ωB97M-V/C-PCM//B3LYP-D4 gives the wet-etch step in which HF(aq) with HCl(aq) cleaves the Si-Si bond of SiH(SiH<sub>3</sub>)<sub>2</sub>-SiH<sub>3</sub> (cluster model of Si) (direct mechanism with no adduct intermediate, 3 additional explicit waters, preformed etchant complex at 1 mol/L) (remark: this method missed its lab check) a Gibbs free energy of the reactant complex relative to the separated reactants at 25 °C of 35.7 kJ mol⁻¹, a Gibbs energy at 25 °C of the activated complex (forming Si···F, breaking Si···Si, transfer of 2 H) minus that of the isolated reactants of 142.2 kJ mol⁻¹ and a Gibbs energy ΔG of the post-reactive complex relative to the reactants at infinite separation (25 °C) of -43.4 kJ mol⁻¹.